{"compound": "free-standing (010) slab of monoclinic (P21/c) ZrO2 with 5 cation layers", "system": "clean surface", "method": "one-shot HSE06 on r2SCAN+rVV10 orbitals and geometries", "remark": "this method missed its lab check; it may have no barrier to the lower form; only metastable; the k-mesh can miss a band edge", "ionisation energy (from the bulk band edge, face with the higher vacuum level) [eV]": 8.83, "ionisation energy (from the bulk band edge, face with the lower vacuum level) [eV]": 8.68}
{"compound": "a free-standing (001) film of 3 cation layers cut from monoclinic (P21/c) Hf0.5Zr0.5O2", "system": "Hf and Zr in alternate planes, bare", "method": "r2SCAN+rVV10", "remark": "the same calculation in HSE06 missed its lab check; it may have no barrier to the lower form; only metastable; the k-mesh can miss a band edge", "ionisation energy (from the bulk band edge, face with the higher vacuum level) [eV]": 7.74, "ionisation energy (from the bulk band edge, face with the lower vacuum level) [eV]": 7.46}
{"compound": "polar o-phase (Pca21) HfO2 (011) film with 8 layers of metal ions and vacuum on both sides", "system": "slab at -3% equibiaxial strain, polar axis along [001], coverage of 1 OH⁻ (positive face) and 1 H⁺ (negative face) per 35 Å²", "method": "r2SCAN+rVV10", "remark": "the same calculation in HSE06 missed its lab check; it may have no barrier to the lower form; sensitive to the arrangement of H; only metastable; the k-mesh can miss a band edge", "ionisation energy (from the bulk band edge, polarization's positive face) [eV]": 7.20, "ionisation energy (from the bulk band edge, polarization's negative face) [eV]": 6.52}